When a neutral V_Al center (site 2 of 5) in Mo2CoAl9 (space group P1) (36-atom cell, from the pure elements) is calculated with SCAN+rVV10 (remark: doubtful: it includes the strain energy of another functional's geometry), the E_f is 2.1 eV.